Zn2SSe (space group Pm, monoclinic), neutral V_{S} (site 2 of 4), simulation box of 32 atoms by HSE06 -> avg. 1NN radial relaxation around the defect (+ outward, − inward) -0.165 Å, largest atomic shift in the host crystal 0.615 Å
germanium(II) oxide, Al_{Ge} in a sheet, 6.25% Al doping by PBEsol -> total spin magnetic moment of the cell 1 μB, largest atomic spin magnetic moment 0.087 μB
LaRhPdP2 (space group P4/nmm), (100) surface, 8.4 Å film by r2SCAN -> average nearest-neighbor distance ⟨dNN⟩ 2.501 Å, slab thickness d between the centres of the outermost atoms 6.771 Å, min. internuclear distance 2.277 Å
Ti6Ga2As (space group P-62m) by MACE-MPA-0 (machine-learned potential) -> C44 74.91 GPa, Poisson's ratio (Hill) 0.308